| Crystal | Symmetry | observed | Theory | E_form [eV atom⁻¹] |
|---|---|---|---|---|
| BeCu2SiS4 | Aem2 | - | r2SCAN | -0.7 |
| rock-salt magnesium monosulfide | - | formation enthalpy = -348 kJ/mol (niningerite, 298.15 K) | HSE06 | -1.6 |